band alignment (HSE06, as a correction to r2SCAN+rVV10) run on WSeS (tungsten sulfoselenide) (P-3m1), (0001) slab (remark: about 0.4 eV less on a face of like energy) finished: limiting margin for splitting neutral water by HSE06 at the most stable face = -0.24 eV